DFT results

Task: estimate the rev-vdW-DF2 result for the band of the Ge-H stretch of GeH bonded to three Si (one mode per cell) at the reacting site after the step H2O(g) → OH* + H* (at the two atoms of one dimer (bare Si and bare Ge)) on clean Si(001)-2×1 (2.4 nm² cell) (remark: the product may have lower forms).
Answer: band position (harmonic approximation) 1985 cm-1

Q: What does optB88-vdW//rev-vdW-DF2 give for Ti(cyclo[CCHCHCHCHCH])(C6H6) adsorbed on Si/Ti-terminated Ti5Si3(0001) (remark: the same calculation in rev-vdW-DF2 missed its lab check; the program warned about an electronic state)?
A: The formation energy referenced to solid Ti and gas-phase CH4 and H2 is 8.90 eV.

Q: What does r2SCAN give for an As dangling bond backed by one each of As, Ga and In, with a SH group added, near the interface of Al2O3 on As-terminated In0.5Ga0.5As(001) (1.3 Å into In0.5Ga0.5As from its As-terminated (001) underside, which forms interface 2 with Al2O3) (remark: one site in one model; the passivant also bonds to other atoms; this method missed its lab check)?
A: The length of the S-H bond, charge 0 is 1.351 Å, the harmonic S-H stretch wavenumber, charge state 0 is 2571 cm-1, the fundamental S-H stretch frequency (anharmonic), charge state 0 is 2449 cm-1, the harmonic ω(S-D) at charge state 0 is 1846 cm-1 and the anharmonic S-deuterium stretching vibrational frequency in the 0 charge state is 1783 cm-1.

Task: estimate the RPBE//r²SCAN+rVV10 result for the ligand transfer F* + SiFCl3 → Cl* + SiF2Cl2, which hands Cl to a top Zr atom (originally bonded to 6 F) on β-ZrF4(100) (1.54 nm² cell) (remark: not checked against measurements).
Answer: ΔE_ads before reaction (negative if bound) 0.43 eV, reaction energy from the separated reactants to the adsorbed products, before desorption 0.66 eV and energy of reaction from isolated reactants to desorbed products, with the surface in its most stable structure found -0.09 eV